DFT (PBEsol) gives CrAg2O2 (P-3m1, trigonal) (spins up-up-down) a density of states within about 0.4 eV of the Fermi level of 0.525 states/eV per atom, a spin polarisation near the Fermi level of 16.27 % and a largest spin moment on one atom of 2.465 μB. PET-OMat-S (machine-learned potential) gives Ni3IrTi3Si5 (R3m, rhombohedral) (+2% biaxial strain in the (0001) plane) an energy relative to the unstrained cell of 6.959 meV/atom and a mean in-plane stress, positive in tension of 3.520 GPa. MACE-MPA-0 (machine-learned potential) gives AgCuNi5Ir (Immm, orthorhombic) (remark: without LO-TO splitting) a highest zone-center phonon frequency of 279 cm⁻¹. PBEsol+DMFT gives Au3NbTe4 (P-43m) a largest lasting moment of a d shell in the paramagnet of 0.000 μB and a largest instantaneous moment of a d shell of 1.744 μB. HSE06 hybrid DFT gives ordered In0.25Ga0.75P (P-4m2, tetragonal) a calculated band gap of 2.2 eV. r²SCAN+D3(BJ) predicts that C34H28N4 (C2/m, monoclinic) has a longest distance from N to its first shell of neighbours of 1.154 Å. DFT (PBEsol) gives Hg3Mg3Se5Te (P3m1, trigonal) (on the lattice of Cd3Hg3Se5Te) an elastic constant C44 of 12.59 GPa, a Poisson's ratio (Hill average) of 0.339, a longitudinal speed of sound in a polycrystal of 3.251 km/s, a transverse speed of sound in a polycrystal of 1.603 km/s and an elastic Debye temperature of 173.3 K. SevenNet-l3i5 (machine-learned potential) gives PtNiNb6 (Pm-3, cubic) (remark: without LO-TO splitting) a highest zone-center phonon frequency of 248 cm⁻¹. DFT (PBEsol) predicts that Ni3Pd3Fe2 (Pmmm, orthorhombic) (-2% biaxial strain in the (001) plane) has a density of states within about 0.2 eV of the Fermi level of 0.819 states/eV per atom, a spin polarisation near the Fermi level of -61.31 %, a largest spin moment on one atom of 3.048 μB, a magnetocrystalline anisotropy (positive for an easy axis) of 0.037 meV/atom, a magnetocrystalline anisotropy per volume (positive for an easy axis) of 0.485 MJ/m³ and an orbital moment of the most magnetic element of 0.063 μB. TM gives SnNb2Hf (P21/m, monoclinic) a density of states within about 0.2 eV of the Fermi level of 0.879 states/eV per atom. r2SCAN meta-GGA predicts that BiAg3O6 (Cmmm, orthorhombic) has a density of 7.728 g/cm³, a mean distance to the nearest neighbour of 2.063 Å, a lattice constant a of 7.236 Å, a lattice constant b of 10.46 Å, a lattice constant c of 3.569 Å and a mean distance from the Ag site to its first shell of neighbours of 2.124 Å. rMS-RPBEl gives RhMnP (P-62m, hexagonal) (remark: doubtful: it includes the strain energy of another functional's geometry) a formation energy of -0.7 eV per atom.